Calculated properties

## Ga35RuN36 in Cm
HSE results
calculated band gap: 1.2 eV

## Ti₄Ga₂AlGe₅ in I4̄m2, point defect Gaᵢ
r²SCAN results
remark: with one Al atom pushed out of its site
volume that one added Ga atom takes up: 22.6 Å³

## Co16ZnSi15 in Fm-3m
r²SCAN results
net magnetic moment: 0.4 μB per atom

## NbPd2Pt in Pmmn, (100) surface
r²SCAN results
surface energy: 1.9 J/m²

## AlSb(BO₃)₂(111) slab in C2
r²SCAN results
surface energy: 0.9 J/m²

## YBi₁₅Nb₁₆O₆₄ in P1
r²SCAN results
density: 7.26 g/cm³
energy above competing phases: 12 meV/atom
cohesive energy: 5.73 eV/atom

## MgHg2CdSe4 in I-42m
r2SCAN+rVV10 results
shear modulus: 14 GPa
Young's modulus: 38 GPa

## Ag₂HgSnTe₃S in Cm
G0W0 from r2SCAN (with r2SCAN's spin-orbit coupling added) results
calculated least direct gap by G0W0 with spin-orbit coupling: 0.31 eV
calculated excess of the least direct gap over the band gap by G0W0 with spin-orbit coupling: 0.03 eV